Calculations on Zr4Ta2SiC4 (space group C2/m) with vdW-DF-cx yield a DOS within ~0.4 eV of EF of 0.336 states/eV per atom.
Calculations on Si3C2Sn (space group P3m1) (+1.5% biaxial strain in the (0001) plane) with HSE06 yield a DOS within ~0.4 eV of EF of 0.066 states/eV per atom, an E(ε) − E(0) of 6.364 meV per atom and an average in-plane stress (tensile positive) of 4.372 GPa.
With LDA, we obtain for orthorhombic RuCu3Al8 (space group C222) ((010) plane strained biaxially by +2.4%) a DOS within ~0.4 eV of EF of 0.410 states/eV per atom.
Calculations on tetragonal ZrNbPd12Sb2 (space group I4/mmm) with HSE06 yield a DOS within ~0.4 eV of EF of 0.357 states/eV per atom.
Calculations on orthorhombic HfTi2Cu4Si4 (space group Imm2) ((010) plane strained biaxially by -1%) with r²SCAN yield a DOS within ~0.4 eV of EF of 0.488 states/eV per atom, an E(ε) − E(0) of 2.777 meV per atom and an average in-plane stress (tensile positive) of -2.917 GPa.
With r²SCAN, we obtain for orthorhombic Cu6BiSbSe8 (space group Amm2) ((001) plane strained biaxially by +2.4%) (remark: doubtful: the average over energy may be far from the value at the Fermi level itself, and can even change the other way) a DOS within ~0.4 eV of EF of 0.558 states/eV per atom.
With r²SCAN, we obtain for rhombohedral MgVN2 (space group R-3m) (AFM stacking of FM (0001) layers) a DOS within ~0.4 eV of EF of 0.259 states/eV per atom, a highest spin magnetic moment among all atomic sites of 0.898 μ_B and a total energy referenced to the ferromagnetically initialised calculation of -8.19 meV per V atom.
With BLYP, we obtain for tetragonal ordered Hf0.25Ti0.25Zr0.5TaGe (space group P4mm) a DOS within ~0.4 eV of EF of 0.556 states/eV per atom.
Calculations on tetragonal Pt2NiZn (space group I4/mmm) (spin-unpolarized) with HISS yield a DOS within ~0.4 eV of EF of 0.785 states/eV per atom.
With BEEF-vdW, we obtain for BaMnNiAs2 (space group I-4m2) (spins parallel) a DOS within ~0.4 eV of EF of 0.638 states/eV per atom, a spin polarization near the Fermi level of 42.05 % and a highest spin magnetic moment among all atomic sites of 3.262 μ_B.
With r²SCAN, we obtain for orthorhombic ordered Sr0.5Ca0.5NbO3 (space group Pmn21) ([010] axis strained uniaxially by +0.75%) a DOS within ~0.4 eV of EF of 0.301 states/eV per atom, an E(ε) − E(0) of 0.318 meV per atom and a tension-positive uniaxial stress of 1.284 GPa.
Calculations on trigonal Ge3Si2C (space group P3m1) (under 2 GPa pressure) with rMS-RPBEl yield a DOS within ~0.4 eV of EF of 0.114 states/eV per atom.